DFT results

Task: estimate the DFT-r2SCAN result for Zn₂SbV₃O₈ (R3̄m) (remark: not the ground state).
Answer: density 5.589 g/cm³, mean distance to the nearest neighbour 2.019 Å, lattice constant a 5.930 Å, lattice constant c 15.61 Å and mean distance from the V site to its 6 nearest neighbours 2.050 Å

Q: What does DFT-r2SCAN give for NbMoCu2Al4 (C222)?
A: The density is 6.032 g/cm³, the mean distance to the nearest neighbour is 2.581 Å, the lattice constant a is 5.192 Å, the lattice constant b is 15.55 Å and the lattice constant c is 8.672 Å.

Q: What does DFT-HSE06 give for Nb₂SrS₆ (P3̄1m)?
A: The density is 3.467 g/cm³, the mean distance to the nearest neighbour is 2.497 Å, the lattice constant a is 6.329 Å, the lattice constant c is 6.431 Å and the mean distance from the S site to its 2 nearest neighbours is 2.431 Å.

Q: What does DFT-HSE06 give for ZrSr₂O₂Te₂ (I4/mmm)?
A: The density is 5.667 g/cm³, the mean distance to the nearest neighbour is 2.594 Å, the lattice constant a is 4.309 Å, the lattice constant c is 17.48 Å and the mean distance from the Te site to its first shell of neighbours is 2.953 Å.

Q: What does DFT-r2SCAN give for Pd₄Mo₄VTi₃ (P1̄)?
A: The density is 9.113 g/cm³, the mean distance to the nearest neighbour is 2.618 Å, the lattice constant a is 6.301 Å, the lattice constant b is 6.301 Å and the lattice constant c is 9.739 Å.

Q: What does DFT-PBEsol give for CoMn₂Si (I4/mmm) (remark: doubtful)?
A: The density is 7.592 g/cm³, the mean distance to the nearest neighbour is 2.389 Å, the lattice constant a is 3.922 Å, the lattice constant c is 11.20 Å and the mean distance from the Co site to its 8 nearest neighbours is 2.402 Å.

Q: What does DFT-r2SCAN give for CaH₂ (Fm3̄m) (Pbcn starting configuration)?
A: The density is 1.755 g/cm³, the mean distance to the nearest neighbour is 2.347 Å, the lattice constant a is 5.421 Å and the shortest distance from Ca to another atom is 2.347 Å.
Experimentally, CaH2 (Pnma) has a density of 1.9 g/cm³ (298 K).

Q: What does DFT-r2SCAN give for Sc2Zn5Hg (Amm2)?
A: The density is 7.485 g/cm³, the mean distance to the nearest neighbour is 2.737 Å, the lattice constant a is 4.379 Å, the lattice constant b is 5.843 Å, the lattice constant c is 10.71 Å and the mean distance from the Hg site to its 12 nearest neighbours is 2.933 Å.

Task: estimate the DFT-PBEsol result for YSb₂ (P4/nmm).
Answer: density 6.898 g/cm³, mean distance to the nearest neighbour 3.087 Å, lattice constant a 4.182 Å, lattice constant c 9.152 Å and mean distance from the Y site to its 9 nearest neighbours 3.183 Å

Task: estimate the DFT-HSE06 result for V₂TiSrO₈ (C2/m).
Answer: density 3.474 g/cm³, mean distance to the nearest neighbour 1.782 Å, lattice constant a 8.700 Å, lattice constant b 5.592 Å, lattice constant c 7.180 Å and β of the conventional cell 91.11 °

Q: What does DFT-r2SCAN give for Sn₄Cu₄Pt₃NiSc₄ (P4̄3m) (biaxial ε_∥ = +3%, (001) plane)?
A: The density is 9.569 g/cm³, the mean distance to the nearest neighbour is 2.769 Å, the shortest distance from Sc to its first shell of neighbours is 2.779 Å, the longest distance from Sc to its first shell of neighbours is 3.380 Å and the strain normal to the (001) plane is -4.718 %.

Q: What does HSE06+D3 give for C₄H₆N₆Se₃ (C2/c)?
A: The density is 2.540 g/cm³, the mean distance to the nearest neighbour is 1.239 Å, the lattice constant a is 13.63 Å, the lattice constant b is 8.263 Å, the lattice constant c is 8.718 Å and the β of the conventional cell is 92.42 °.

Q: What does DFT-r2SCAN give for CdAu₂GeSe₃Te (Cm)?
A: The density is 7.199 g/cm³, the mean distance to the nearest neighbour is 2.493 Å, the lattice constant a is 8.660 Å, the lattice constant b is 8.445 Å, the lattice constant c is 7.301 Å and the β of the conventional cell is 125.4 °.

Q: What does DFT-PBEsol give for TaIrCo4 (F-43m) (+0.75% biaxial strain in the (001) plane)?
A: The density is 14.09 g/cm³, the mean distance to the nearest neighbour is 2.448 Å, the shortest distance from Co to its first shell of neighbours is 2.314 Å, the longest distance from Co to its first shell of neighbours is 2.355 Å and the strain normal to the (001) plane is -0.682 %.

Q: What does HSE06+D3 give for C12H8AuN5O3 (C2)?
A: The density is 2.285 g/cm³, the mean distance to the nearest neighbour is 1.187 Å, the lattice constant a is 26.09 Å, the lattice constant b is 7.030 Å, the lattice constant c is 3.715 Å and the β of the conventional cell is 94.67 °.

Task: estimate the DFT-HSE06 result for Li₂Ge₂Te₃ (C2/m).
Answer: density 4.440 g/cm³, mean distance to the nearest neighbour 2.713 Å, lattice constant a 14.31 Å, lattice constant b 4.363 Å, lattice constant c 7.295 Å and β of the conventional cell 117.1 °